Computed values

Sr3Ca4Ag4 in Immm was studied in r2SCAN, where its elastic constant C44 equals 10.1 GPa, its elastic constant C55 equals 12.0 GPa and its elastic constant C66 equals 15.2 GPa.
Within r2SCAN, V3Ru4Ge in R-3m is found to have an elastic constant C11 of 397 GPa, an elastic constant C12 of 172 GPa, an elastic constant C13 of 173 GPa, an elastic constant C33 of 425 GPa, an elastic constant C44 of 105 GPa and an elastic constant C14 of -13.4 GPa.
Y3Os in Pnma was studied in r2SCAN, where its elastic constant C44 equals 25.9 GPa, its elastic constant C55 equals 41.6 GPa and its elastic constant C66 equals 36.7 GPa.
Within r2SCAN+rVV10, Sc₅Te₈ in C2/m is found to have an elastic constant C11 of 55.8 GPa, an elastic constant C12 of 29.2 GPa, an elastic constant C13 of 27.8 GPa, an elastic constant C22 of 63.8 GPa, an elastic constant C23 of 25.6 GPa and an elastic constant C33 of 66.6 GPa.
Ni5SnSb in P4/mmm was studied in r2SCAN, where its elastic constant C11 equals 199 GPa, its elastic constant C12 equals 131 GPa, its elastic constant C13 equals 145 GPa, its elastic constant C33 equals 219 GPa, its elastic constant C44 equals 72.0 GPa and its elastic constant C66 equals 79.0 GPa.
Ca₄Ti₄O₁₁ in P1 was studied in r2SCAN+U, where its elastic constant C24 equals -8.7 GPa, its elastic constant C25 equals -3.8 GPa, its elastic constant C26 equals 11.7 GPa, its elastic constant C34 equals 5.6 GPa, its elastic constant C35 equals 9.0 GPa and its elastic constant C36 equals 11.1 GPa.
Within r2SCAN+U, Ca₂TiMoO₆ in P-1 is found to have an elastic constant C11 of 287 GPa, an elastic constant C12 of 152 GPa, an elastic constant C13 of 101 GPa, an elastic constant C22 of 309 GPa, an elastic constant C23 of 104 GPa and an elastic constant C33 of 357 GPa.
La2NiMnO6 in P21/c was studied in r2SCAN+U, where its elastic constant C11 equals 301 GPa, its elastic constant C12 equals 129 GPa, its elastic constant C13 equals 130 GPa, its elastic constant C22 equals 255 GPa, its elastic constant C23 equals 82.8 GPa and its elastic constant C33 equals 282 GPa.
Sr2DyNbO6 in P21/c was studied in r2SCAN, where its elastic constant C44 equals 81.4 GPa, its elastic constant C55 equals 73.1 GPa, its elastic constant C66 equals 88.4 GPa, its elastic constant C15 equals -1.1 GPa, its elastic constant C25 equals 6.7 GPa and its elastic constant C35 equals -8.1 GPa.
Within r2SCAN+rVV10, IrTe₂S₆ in C2/m is found to have an elastic constant C44 of 11.7 GPa, an elastic constant C55 of 10.1 GPa, an elastic constant C66 of 8.0 GPa, an elastic constant C15 of -0.1 GPa, an elastic constant C25 of 0.6 GPa and an elastic constant C35 of 6.7 GPa.
Within r2SCAN, K₂RhF₆ in P-3m1 (remark: elastically unstable) is found to have an elastic constant C11 of 36.3 GPa, an elastic constant C12 of 56.7 GPa, an elastic constant C13 of 18.8 GPa, an elastic constant C33 of 49.3 GPa, an elastic constant C44 of 12.3 GPa and an elastic constant C14 of -3.1 GPa.
Within r2SCAN+rVV10, Y₄SbSe₂ in Cmcm is found to have an elastic constant C11 of 118 GPa, an elastic constant C12 of 58.6 GPa, an elastic constant C13 of 57.4 GPa, an elastic constant C22 of 99.9 GPa, an elastic constant C23 of 63.5 GPa and an elastic constant C33 of 102 GPa.
ScPd₆Al₅ in Cmmm was studied in r2SCAN, where its elastic constant C44 equals 75.1 GPa, its elastic constant C55 equals 77.1 GPa and its elastic constant C66 equals 29.6 GPa.
Y₈RuZn₂ in C2/m was studied in r2SCAN, where its elastic constant C44 equals 35.0 GPa, its elastic constant C55 equals 9.0 GPa, its elastic constant C66 equals 39.0 GPa, its elastic constant C15 equals -0.5 GPa, its elastic constant C25 equals 2.3 GPa and its elastic constant C35 equals -5.4 GPa.
Within r2SCAN, TiCo6Ga in P4/mmm is found to have an elastic constant C11 of 229 GPa, an elastic constant C12 of 158 GPa, an elastic constant C13 of 169 GPa, an elastic constant C33 of 211 GPa, an elastic constant C44 of 133 GPa and an elastic constant C66 of 135 GPa.
Within r2SCAN, LaIrZn₂ in Cmcm is found to have an elastic constant C11 of 140 GPa, an elastic constant C12 of 55.9 GPa, an elastic constant C13 of 105 GPa, an elastic constant C22 of 115 GPa, an elastic constant C23 of 47.7 GPa and an elastic constant C33 of 93.8 GPa.
Within r2SCAN, Ti₄Mo₃Pd in Pmmm is found to have an elastic constant C11 of 254 GPa, an elastic constant C12 of 137 GPa, an elastic constant C13 of 143 GPa, an elastic constant C22 of 242 GPa, an elastic constant C23 of 151 GPa and an elastic constant C33 of 260 GPa.
Within r2SCAN, VMnCoPt in Pmmm is found to have an elastic constant C11 of 224 GPa, an elastic constant C12 of 104 GPa, an elastic constant C13 of 147 GPa, an elastic constant C22 of 233 GPa, an elastic constant C23 of 127 GPa and an elastic constant C33 of 269 GPa.
Within r2SCAN, Au₂GeP₂ in C2/m is found to have an elastic constant C11 of 186 GPa, an elastic constant C12 of 61.2 GPa, an elastic constant C13 of 72.7 GPa, an elastic constant C22 of 153 GPa, an elastic constant C23 of 72.6 GPa and an elastic constant C33 of 107 GPa.
LaPdGa₃ in I4mm was studied in r2SCAN, where its elastic constant C11 equals 141 GPa, its elastic constant C12 equals 49.5 GPa, its elastic constant C13 equals 73.6 GPa, its elastic constant C33 equals 139 GPa, its elastic constant C44 equals 43.0 GPa and its elastic constant C66 equals 39.4 GPa.
Sc₆SbAs₂Te₃ in C2/m was studied in r2SCAN, where its elastic constant C44 equals 69.8 GPa, its elastic constant C55 equals 41.9 GPa, its elastic constant C66 equals 38.0 GPa, its elastic constant C15 equals 12.1 GPa, its elastic constant C25 equals -6.4 GPa and its elastic constant C35 equals -4.9 GPa.
Within r2SCAN, NiCu in P-6m2 is found to have an elastic constant C11 of 316 GPa, an elastic constant C12 of 159 GPa, an elastic constant C13 of 107 GPa, an elastic constant C33 of 348 GPa and an elastic constant C44 of 52.2 GPa.
Sr2LaF8 in Immm was studied in r2SCAN, where its elastic constant C11 equals 160 GPa, its elastic constant C12 equals 57.5 GPa, its elastic constant C13 equals 35.6 GPa, its elastic constant C22 equals 111 GPa, its elastic constant C23 equals 42.9 GPa and its elastic constant C33 equals 133 GPa.
RbSbO₂ in C2/c was studied in r2SCAN, where its elastic constant C11 equals 47.0 GPa, its elastic constant C12 equals 18.1 GPa, its elastic constant C13 equals 31.3 GPa, its elastic constant C22 equals 21.4 GPa, its elastic constant C23 equals 21.2 GPa and its elastic constant C33 equals 95.0 GPa.